First-principles data

- C₅H₆O₂ (P2₁/c), at 3 gigapascals: HSE06+D3(BJ) lowest optical phonon at the zone centre (negative if imaginary) 53.64 cm⁻¹
- TiVCr2N4 (Pmmm): PET-OMat-S (machine-learned potential) lowest optical phonon at the zone centre (negative if imaginary) -86.93 cm⁻¹
- Cs₄CdZnSn₂ (C2/m): DFT (PBEsol) lowest optical phonon at the zone centre (negative if imaginary) 30.00 cm⁻¹
- GaTaO4 (C2/m): PET-OMat-S (machine-learned potential) lowest optical phonon at the zone centre (negative if imaginary) 83.73 cm⁻¹